TiMgGa (P63/mmc) / LDA / E_form -0.2 eV/atom
In4 Pt1 Rh1 (Pmmn), 2/2 SL / r2SCAN / E_form -0.5 eV/atom